At the r2SCAN+rVV10 level, a cluster of 3 tungsten atoms on the (101) face of α-cristobalite SiO₂ bearing 4.9 NH₂ groups per square nanometer (unreacted with the surface) (remark: this method missed its lab check; may include a change of the surface itself; rests on an intact structure that is metastable against reacting with the surface; the surface is metastable, as it has a lower form) shows an energy of the heaped or upright form less the flat-lying form of -0.34 eV.
According to CCSD(T)//ωB97X-D3(BJ), the gas-phase dissociation IrOBr → IrBr + O (remark: not checked against measurements; some of this molecule's thresholds have a large triples correction; spin-contaminated) has a dissociation energy at 0 K of 5.34 eV.
At the HSE level, an O vacancy near the interface of a SiO₂ layer on the polar faces of GaN (GaN(0001)/a-SiO₂, Ga face, interface 1, 3.6 Å into a-SiO₂, site coordinated by 2 Si) (remark: one site in one model; shallow levels aren't counted; a nearby site is lower; a lower state of another sort isn't counted) shows a charge state with minimum formation energy at the GaN VBM of 2 e and a charge state with the lowest formation energy for EF at the CBM of GaN of 0.00 e.
According to transition-state theory on rev-vdW-DF2//r2SCAN+rVV10, the reaction [C2H5S]* + HfCp(NMe2)3 → NMe2* + [C2H5S]Hf(C5H5)(NMe2)2 (HfCp(NMe2)3 = (cyclopentadienyl)tris(dimethylamido)hafnium) at a full inhibitor layer of ethanethiol (bound by EtSH → C2H5S* + ½ H2; 6.3 per nm²) on bare (0001) face of ruthenium (1.57 nm² supercell, gas pressure 10 Pa) (remark: not checked against measurements; a structure isn't fully relaxed; an inhibitor lifts off the surface, over an unknown barrier; from a constrained structure, not a true saddle; the final products' energy is unknown; with estimated vibrations) has a log10(net TOF / s⁻¹) at 150 °C, without competing reactions of -65.5, a log10(net TOF / s⁻¹) at 250 °C, without competing reactions of -54.3 and a log10(net TOF / s⁻¹) at 350 °C, without competing reactions of -46.7.
At the rev-vdW-DF2 level, Cu on Pt's site in free-standing monolayer 1T-PtSe2 shows a preferred charge state when the Fermi level lies at the middle of the band gap of 0.00 e.
According to transition-state theory on HSE06-D3(BJ)//r2SCAN+rVV10, the ligand transfer F* + BBr3 → Br* + BFBr2, which hands Br to a top Al atom (originally bonded to 3 O and 3 F) on fluorinated α-Al2O3(0001), with 15.3 F per nm² (1.37 nm² cell) (remark: r2SCAN+rVV10 missed its lab check on barriers; a surface atom is also pulled from its site) has a log10 r (r in s⁻¹ per free site) from the gas phase at 1 Torr, 150 °C of -26.7, a log10 r (r in s⁻¹ per free site) from the gas phase at 1 Torr, 250 °C of -21.3, a log10 r (r in s⁻¹ per free site) from the gas phase at 1 Torr, 350 °C of -17.7, a base-10 logarithm of the forward rate constant in s⁻¹ at 150 °C, with the adsorbed state as the initial state of -20.1, a base-10 logarithm of the forward rate constant in s⁻¹ at 250 °C, with the adsorbed state as the initial state of -13.9 and a base-10 logarithm of the forward rate constant in s⁻¹ at 350 °C, with the adsorbed state as the initial state of -9.6.
At the HSE level, F on O's site in a stack of monoclinic HfO₂(010) between TiN(001) electrodes (3-fold Hf-coordinated site in m-HfO₂, 7.3 Å from the electrode's outermost plane at interface 1, 9.4×10¹³ cm⁻²) (remark: one site in one model; not checked against measurements) shows a defect formation energy for electrons exchanged with the electrode Fermi level, with respect to F₂ and O₂ molecules of 0.66 eV.
According to ωB97X-D3(BJ), gaseous WSCl4⁺ (doublet, cation of: tetrachlorosulfidotungsten) has a Hirshfeld charge q(W) of 0.60 e, a Hirshfeld charge q(S) of 0.13 e, a Hirshfeld q_min(Cl) of 0.05 e, a maximum Hirshfeld atomic charge q_max(Cl) of 0.08 e, a W Hirshfeld spin population of -0.05 and a S Hirshfeld spin population of 0.84.
At the r2SCAN+rVV10//rev-vdW-DF2 level, Al(N(CH3)2)Cl adsorbed on Al-terminated θ-CuAl2(001) (remark: the same calculation in rev-vdW-DF2 missed its lab check) shows an energy of formation from Al(s), CH₄(g), NH₃(g), HCl(g) and H₂(g) of -1.04 eV.
At the ωB97M-V//ωB97X-D3(BJ) level, the gas-phase formation of Rh(C₂H₅)(CO)₂ and Al(C₂H₅)₂Cl from RhCl(CO)₂ and Al(C₂H₅)₃ via ligand exchange (remark: not checked against measurements) shows a ΔHr(T = 298 K) of -102.8 kJ mol⁻¹, a reaction Gibbs energy ΔrG at 100 °C and 1 bar of -97.9 kJ mol⁻¹, a reaction Gibbs energy ΔrG at 200 °C and 1 bar of -97.1 kJ mol⁻¹, a reaction Gibbs energy ΔrG at 300 °C and 1 bar of -96.3 kJ mol⁻¹ and a reaction Gibbs energy ΔrG at 400 °C and 1 bar of -95.5 kJ mol⁻¹.
According to ωB97X-D3(BJ), gaseous Te(SiH3)⁺ (triplet, cation of: (silyl)tellurium) has a zero point energy (ZPE) of 0.676 eV, a harmonic frequency of the softest vibrational mode of 298 1/cm and a maximum harmonic vibrational wavenumber of 2327 1/cm.
According to HSE, diffusion of the Al interstitial or interstitialcy along the Σ7 (321)[-111] symmetric tilt grain boundary in diamond-cubic Si (charge +1) (remark: not checked against measurements; no finite-size charge correction; not relaxed in its magnetic state) has a migration barrier along the easiest direction, referenced to bulk of -0.36 eV.